DFT results

* Ag_4 cluster on α-cristobalite SiO2(101) with 4.9 single silanols per nm², no chemical reaction with the support: PBEsol (remark: the same calculation in r2SCAN+rVV10 missed its lab check; may include a change of the surface itself) energy of the heaped or upright form less the flat-lying form -0.02 eV
* cluster of 3 Al atoms on the bare TiN(100) surface, no chemical reaction with the support: RPBE (remark: the same calculation in r2SCAN+rVV10 missed its lab check) energy of the heaped or upright form less the flat-lying form 0.72 eV
* Sn4 cluster adsorbed on clean alpha-Al2O3(0001), no chemical reaction with the support: PBEsol (remark: the same calculation in r2SCAN+rVV10 missed its lab check; the flat form isn't level) energy of the heaped or upright form less the flat-lying form 0.55 eV